First-principles data

Calculations on the neutral point defect Bi(Te) (6-fold site) in a sheet of GeBi2Te4 (under +1% of biaxial strain in its plane, 28-atom cell) with DFT-PBEsol (remark: doubtful) yield a net μ_spin per cell of 0.998 Bohr magnetons and a largest atomic spin magnetic moment of 0.116 Bohr magnetons. Experiment gives Ag (Fm-3m) a mean surface energy of 1.13 J/m² (solid-vapor). Calculations on hcp Ag(0001) (16.4 Å film) with DFT-PBEsol yield a surface formation energy of 0.99 J/m2.